Computed values

We ran r2SCAN+SOC on n-type carriers in CaRh₂B₂ (space group Fddd) (remark: The undoped crystal's own electrons and holes change the coefficient by 10 μV/K or more up to 10²¹ per cm³ at 300 K, up to 10²¹ at 600 K and up to 10²¹ at 900 K, and the second set's often at heavier doping and lower temperature too. Those values, of which some even have their sign reversed, hang on the overlap, and on giving electrons and holes the same relaxation time. r2SCAN can close a real gap. HSE06 gives these bands no gap) and found that its Seebeck coefficient at 900 K (doping 1e+18 per cm³) is 16 μV/K, its Seebeck coefficient at 900 K (doping 1e+19 per cm³) is 16 μV/K, its Seebeck coefficient at 900 K (doping 1e+20 per cm³) is 14 μV/K and its Seebeck coefficient at 900 K (doping 1e+21 per cm³) is -4 μV/K.

When ZnIn2Te4 (space group I-4) is calculated with r2SCAN+rVV10 and r2SCAN, the strongest infrared line is 163 cm-1, the strongest infrared line's intensity is 380 km/mol, the total infrared intensity is 948 km/mol and the highest polar longitudinal frequency is 194 cm-1.

When n-type carriers in SrMgP₂O₇ (space group P2₁/c) is calculated with r2SCAN+SOC, the Seebeck coefficient at 900 K (doping 1e+18 per cm³) is -544 μV/K, the Seebeck coefficient at 900 K (doping 1e+19 per cm³) is -347 μV/K and the Seebeck coefficient at 900 K (doping 1e+20 per cm³) is -162 μV/K.

We ran r2SCAN meta-GGA on RbCd(NO2)3 (space group R3) and found that its refractive indices for light polarised (across c) is 1.663 and its refractive indices for light polarised (along c) is 1.660.